DFT results

We ran RPBE on r²SCAN geometries on Al on Si's site in NiSi2 in Fm-3m (rich limits set by the pure elements or spontaneous vacancies, ignoring other compounds) (remark: not checked against measurements) and found that its dissolution energy of Al from bulk Al (Ni-rich) is -1.20 eV and its dissolution energy of Al from bulk Al (Si-rich) is -0.73 eV.
We ran PBEsol on r²SCAN geometries on Ni(Si) in orthorhombic titanium disilicide in No. 63 (the lowest of the inequivalent sites) (remark: not checked against measurements) and found that its heat of solution of nickel (references: bulk Ni and bulk Si) is -0.48 eV.